| formula | symmetry | system | functional | remark | result |
|---|---|---|---|---|---|
| reaction IrCp(CO)2* → Ir(cyclo[CCHCHCHCH])(CO)2* + H* on Ir(211) precovered with 7.7 O per nm² | - | lateral cell area: 1.82 nm² | harmonic transition-state theory on r2SCAN+rVV10//rev-vdW-DF2 | the same calculation in rev-vdW-DF2 missed its lab check on clean surfaces' barriers; may be too fast, as any rise to the separated fragments isn't counted; further bonds break past the saddle | log10(reaction probability per collision from the gas) at 300 °C, site blocking by the layer ignored 0.0 |
| monoclinic HfO2 | P21/c | Lu on Hf's site next to Lu on Hf's site, charge -1, spin 1/2, about C1 symmetry, nucleus: O with 1 Hf at 2.10 Å and 2 Lu at 2.23 to 2.30 Å, with the most spin | r2SCAN on HSE06 geometries | this charge is never the stable one | quadrupolar coupling constant χ of oxygen-17 -12.6 MHz; integrated spin magnetization in the atom's Voronoi volume 0.695 electrons |
| Al4Sb3As | P-43m | Re on Al's site, an ordered alloy | DD-RSH-CAM | - | highest stable charge state 1 e; lowest stable charge state -1 e |
| a-InGaZnO (In:Ga:Zn = 5:1:3) | - | Ga atom (bonded to 4 O at 1.80 to 1.90 Å), quenched structure 6, no defects | r2SCAN meta-GGA | such values missed their lab check; a learned potential made the glass | C_Q (e²qQ/h) of ⁷¹Ga -20.1 MHz; quadrupolar asymmetry parameter ηQ 0.56 |
| niobium monocarbide | Fm3̄m, #225 | vacancy-mediated migration of In, on the C sublattice, in a pair with one C vacancy | r2SCAN meta-GGA | not checked against measurements | Eb(solute–vacancy), with Eb > 0 for attraction -0.06 eV |
| single Nb atom adsorbed at the B step edge (triangular microfacet) of Al(111) | - | - | DFT (PBEsol) | the same calculation in r2SCAN+rVV10 missed its lab check on metal adatoms; the adatom is metastable, as it's lower once it enters or rearranges the surface; the adatom is partly embedded, or the surface buckles under it | adsorption energy of the adatom attached to the step from the lower terrace, free-atom reference (negative = bound) -6.065 eV |
| H-covered Si(110) with one adatom bound to each topmost Si | - | etch step (*Si)(*SiH)2Si(NH2) + H2O(g) → (*Si)(*SiH)Si(NH2)(OH) + *SiH2 (H2O breaking the Si-Si chain bond), 1.25 nm² slab model | transition-state theory on HSE06-D3(BJ)//r2SCAN+rVV10 with a ωB97M-V cluster correction | r2SCAN+rVV10 missed its lab check on barriers | log10(r/s⁻¹) for barrier crossing per vacant site from the gas at 1 Torr and 25 °C -33.3; log10(r/s⁻¹) for barrier crossing per vacant site from the gas at 1 Torr and 250 °C -18.3; log10(r/s⁻¹) for barrier crossing per vacant site from the gas at 1 Torr and 600 °C -10.1; log₁₀[k(25 °C)/s⁻¹] for reaction from the adsorbed complex -27.7; log₁₀[k(250 °C)/s⁻¹] for reaction from the adsorbed complex -11.3 |
| Cu | Fm-3m | cleavage through a sheet of Se on Cu sites in the (100) plane, 3.92 Se per nm² or 1 per 4 primitive cells of the plane, neutral cell, cut between atomic planes 1.79 Å apart, with Se in the crystal before cleaving | r2SCAN meta-GGA | - | Bader charge on Se -0.50 e; closest Se-Cu contact 2.527 Å; out-of-plane expansion at the sheet 0.27 Å |
| a-InGaZnO (In:Ga:Zn = 2:3:1) | - | O atom (bonded to 1 In and 2 Ga; to 2 In and 2 Ga without the defect; 2.17 Å from the defect) at an O vacancy (charge 0; the missing O was bonded to 2 In and 2 Ga; nearest metals In at 1.9 Å, Ga at 1.9 Å, Ga at 2.4 Å, In at 2.4 Å and In at 3.6 Å) | r2SCAN meta-GGA | such values missed their lab check; a learned potential made the glass | ¹⁷O quadrupolar coupling constant C_Q 5.43 MHz; quadrupolar asymmetry parameter ηQ 0.42 |
| zinc-blende InP | F-43m | Si on In's site next to a vacancy of In, charge -1, spin 1/2, about C1 symmetry | DD-PBE0 on HSE06 geometries | - | total indium spin population 0.05 electrons; total phosphorus spin population 0.95 electrons; total silicon spin population 0.00 electrons |
| reaction Co(Me-amd)2* → Co(Me-amd)* + Me-amd* on Si-terminated CoSi2(111) precovered with 8.1 H per nm² | - | 1.49 nm² cell, Me-amd: N,N'-dimethylacetamidinate | harmonic transition-state theory on rev-vdW-DF2 | this method missed its lab check on clean surfaces' barriers; the layer has a lower arrangement that the search missed; the saddle has no imaginary mode on a rigid slab; may be too fast, as any rise to the separated fragments isn't counted | log10(reaction probability per collision from the gas) at 300 °C, site blocking by the layer ignored 0.0 |
| antiferrodistortive STO | - | Os dopant on a Ti site, charge +3, spin 1/2, about C1 symmetry, nucleus: Ti with 6 O at 1.86 to 2.11 Å, 4.0 Å from the atom with the most spin, mean of 2 alike | HSE06 hybrid DFT | some of the distortion may be the host's own | integrated spin magnetization in the atom's Voronoi volume 0.000 electrons |
| HCOOH(ads) → HCOO(ads) + H(ads) on Mo(321) at a CO precoverage of 9.0 nm⁻² | - | lateral cell area: 1.11 nm² | r2SCAN+rVV10//rev-vdW-DF2 | the same calculation in rev-vdW-DF2 missed its lab check on clean surfaces' barriers; the layer has a lower arrangement that the search missed; the search may have missed a lower arrangement of the layer | ΔETS relative to the clean surface (gas-phase reference for both) 0.84 eV |
| silicon carbide | P6₃mc, #186 | interstitial B at the Si core of the basal 30° Shockley partial, 4H polytype, Burgers vector 1/3⟨1-100⟩, line along ⟨11-20⟩, glide plane (0001), core structure: glide set, with its core atoms paired along the line, one defect per 12.3 Å of line | r2SCAN meta-GGA | - | shortest interatomic distance to B at the core in charge state +1 1.42 Å; Loewdin partial charge of the boron atom at the dislocation core, for overall defect charge +1 0.21 e; distance r from the core center, most stable site, charge state +1 2.9 Å; excess Voronoi volume, in the undecorated dislocation core, of the lowest-energy site for defect charge +1 5.1 % |
| Si₀.₅Ge₀.₅(100)-(2×1):Cl surface with one Cl bonded to each dimer atom | - | one impact of a neutral 50 eV Ar atom, 75° off-normal incidence, trajectory 1.85 Å from Cl sitting 1.9 Å above the top and 1.08 Å from Cl sitting 2.0 Å above the top, 0 K substrate, depths referenced to the uppermost host atom, positive downward, negative above it | r2SCAN molecular dynamics | one trajectory, not a mean | projectile nearest-neighbour distance after 180.9 fs 3.92 Å |
| reaction Pt(CH3)2(cod)* + O* → Pt(CH2)(CH3)(cod)* + OH* on Pt(111) | - | cod: 1,5-cyclooctadiene | harmonic transition-state theory on r2SCAN+rVV10//rev-vdW-DF2 | the same calculation in rev-vdW-DF2 missed its lab check on barriers; a lower path, on which other bonds change too, may exist; a much lower path may exist | lg(kf/s⁻¹) at 200 °C, site-normalised, unit coverages -4.9; lg(kf/s⁻¹) at 300 °C, site-normalised, unit coverages -1.7; lg(kf/s⁻¹) at 400 °C, site-normalised, unit coverages 0.5 |
| an As vacancy near the interface of HfO2 on Ga-terminated GaAs(001) | - | 4.7 Å into the GaAs from interface 1, the upper cation-terminated (001) face of GaAs against HfO2, at a site bonded to 4 Ga | TASK | one site in one model; not converged with the cell's size; the same calculation in HSE06 missed its lab check | spacing of the (q/q−1) and (q+1/q) charge transition levels, U_eff = ε(q/q−1) − ε(q+1/q), at q = 0 0.07 eV |
| beta-silicon nitride | P6₃/m, #176 | complex of a Hf dopant on a Si site and a Hf dopant on a Si site, charge -1, spin 1/2, about C1 symmetry, nucleus: Si with 4 N at 1.66 to 1.74 Å, 3.06 Å from the atom with the most spin | PBEsol on HSE06 geometries | the isotropic part lacks core polarization | ²⁹Si isotropic hyperfine coupling constant -49.4 MHz; ²⁹Si dipolar hyperfine coupling T (A∥ = a_iso + 2T) -2.31 MHz |
| α-quartz silica | P3₂21, #154 | complex of a Zr dopant on a Si site and a Si vacancy, spin magnetic moments of 1 and 0 μB in charge states -1 and -2, respectively | r2SCAN meta-GGA | the same atoms are lower as another defect; it has rearranged away from the named sites; this method missed its lab check | charge-state transition level (1−/2−) referenced to the VBM 3.43 eV; charge-state transition level (1−/2−) under the CBM 3.18 eV |
| amorphous InGaZnO4 with 6.9 OH per nm² | - | N atom (in C12H33HfN4; bonded to 2 C and Hf, and to Ga of the surface) of reacted Hf(NEtMe)4 (turned into C12H33HfN4 (with H from the slab, on Ga and O)), coverage 0.43 per nm² | HSE06 ΔSCF on r2SCAN+rVV10 geometries | not checked against measurements; one small patch, and a learned potential made the glass; the surface is metastable, as it has a lower form; other products may be lower | N 1s core-level shift relative to N bonded to 2 C and one Hf in gas-phase Hf(NEtMe)4 0.46 eV |
| pre-reaction complex of the gas-phase ligand exchange Hf(CH₃)₃I + Al(CH₃)₃ → Hf(CH₃)₄ + Al(CH₃)₂I | - | in the singlet electronic state | ωB97X-D3(BJ) | - | C-Al MBO (additional reactant–reactant bond) 0.73; net Hirshfeld charge on the first reactant moiety -0.07 e |
| the product complex of the gas-phase ligand exchange InH2F + AlH3 → InH3 + AlH2F | - | singlet | ωB97M-V//ωB97X-D3(BJ) | not checked against measurements | H_rel (298 K, separated reactants as zero) -211.2 kJ/mol |
| zinc-blende ZnS | F4̄3m, #216 | H dopant on a S site | HSE06 hybrid DFT | - | minimum H–Zn interatomic distance in charge state +1 1.80 Å; displacement of H from the lattice site in charge state +1 0.67 Å; minimum H–Zn interatomic distance in charge state -1 1.71 Å; displacement of H from the lattice site in charge state -1 1.30 Å |
| hydroxylated rutile-phase SnO₂(110) bearing 4.7 terminal and 4.7 bridging OH groups per nm² | - | reaction O-H* + GaCl3 → O-GaCl2* + HCl (first ligand exchange), lateral cell area of 1.29 nm² | r2SCAN+rVV10 | sensitive to the slab's thickness | ZPE correction to the transition state energy, referenced to the separated reactants -0.11 eV; ΔE_ZPE of the overall reaction, from separated reactants to separated products -0.10 eV |